With r2SCAN ΔSCF on r2SCAN+rVV10 geometries, we obtain for a C atom (in a molecule with no bond to the surface; bonded to 2 H and 2 C; one of 2 alike) of intact adsorbed BuPO3H2 on amorphous SiO$_{2}$ with a surface OH density of 4.1 nm⁻² (coverage 0.69 × 10¹⁴ cm⁻²) (remark: not checked against measurements; one small patch, and a learned potential made the glass; the surface is metastable, as it has a lower form) a core-level C 1s binding-energy shift (relative to C bonded to 2 H and 2 C in gaseous BuPO3H2, a mean over 2 such atoms) of -0.74 eV, an initial-state part of the C 1s shift (relative to C bonded to 2 H and 2 C in gaseous BuPO3H2, a mean over 2 such atoms) of -0.03 eV and a final-state (screening) part of the C 1s shift (relative to C bonded to 2 H and 2 C in gaseous BuPO3H2, a mean over 2 such atoms) of -0.71 eV.

With r2SCAN ΔSCF on r2SCAN+rVV10 geometries, we obtain for a C atom (bonded to 2 H, C and S) of intact adsorbed EtSH on OH-terminated m-HfO$_{2}$(001) (7.6 bridging OH nm⁻²) (coverage 0.95 × 10¹⁴ cm⁻²) (remark: not checked against measurements) a core-level C 1s binding-energy shift relative to C bonded to 2 H, C and S in gaseous EtSH of -0.65 eV, an initial-state part of the C 1s shift (relative to C bonded to 2 H, C and S in gaseous EtSH) of 0.65 eV and a final-state (screening) part of the C 1s shift (relative to C bonded to 2 H, C and S in gaseous EtSH) of -1.30 eV.

With r2SCAN ΔSCF on r2SCAN+rVV10 geometries, we obtain for a C atom (in a molecule with no bond to the surface; bonded to 2 H, N and C; one of 4 alike) of intact adsorbed Hf(NEtMe)4 on hydroxylated α-Al$_{2}$O$_{3}$(0001) (15.3 bridging OH/nm²) (coverage 0.73 × 10¹⁴ cm⁻²) (remark: not checked against measurements) a C 1s core-level shift with respect to C bound to 2 H, N and C in gaseous TEMAH of -0.73 eV, a ΔBE_initial(C 1s) vs. C bonded to 2 H, N and C in gaseous Hf(NEtMe)4 of 0.13 eV and a carbon 1s core-level shift, final-state component, relative to C bonded to 2 H, N and C in gaseous TEMAH of -0.86 eV.